Computed values

pseudomorphic Ti on bare c-TaN(100)
functional: RPBE
remark: the same calculation in r2SCAN+rVV10 missed its lab check on wetting; depends on the slab's thickness, as the crystal is unstable; a layer relaxed to another structure in this method; includes a change of the substrate itself; a soft, vacancy-free slab, unlike the real crystal
ΔE per atom for adding monolayer 2 from unstrained bulk metal: -0.14 eV